DFT results

r²SCAN+rVV10 predicts that SrMgIn2 (#63) has an E_form of -0.38 eV atom⁻¹.
r2SCAN gives GdIrGa5 (#123) a computed bandgap of 0.00 eV.
AMSET without the carriers' screening of phonons (r²SCAN's bands fitted to HSE06's, with spin-orbit coupling) predicts that SrSn3Se4 (#6) has a Fröhlich scattering fraction for holes in the impurity-free crystal at 600 K of 95 %, a p-type power factor anisotropy at 600 K (AMSET, best-axis peak over worst-axis value at the same doping) of 14.4, a (S²σ)_max for hole doping along the highest-PF axis (AMSET, T = 600 K) of 8.8 μW/(cm K²), a σ (p = 10¹⁹ cm⁻³, 600 K, AMSET) of 51 S/cm and a μ_p from AMSET at 600 K and 10¹⁹ holes/cm³ of 32 cm2/V·s.
r2SCAN gives La3Zn4Ge4 (#71) a cell volume per atom of 21.3 Å³ per atom.
r2SCAN predicts that NaCl-type BaPo has a B_0 of 28 GPa.
r²SCAN+rVV10 predicts that a Ti5NbC3(100) slab (#12) has a surface energy per unit area of 2.29 J/m^2.
r²SCAN with independent particles and HSE06's gap, where absorption reaches 1 per μm gives Ag3BO3 (R-3c) (gap: HSE06, wavelength: 589, thickness: 500) (remark: by direct transitions alone, 0.86 eV above the indirect gap) a threshold energy hν for an absorption coefficient of 1 per micron of 3.09 eV.
r2SCAN gives alpha-Sr2VO4 (I4/mmm) a spin polarization of the current (negative for minority spin) of 100 %, a lowest plasma frequency ω_p along any direction of 0.39 eV, a maximum directional plasma frequency ω_p,max of 2.71 eV, a resistivity–mean free path product of 32.8 10⁻¹⁶ Ω m², a minimum ρλ over the transport axes of 22.2 10⁻¹⁶ Ω m² and a ρ_0λ along the worst transport axis of 744.9 10⁻¹⁶ Ω m².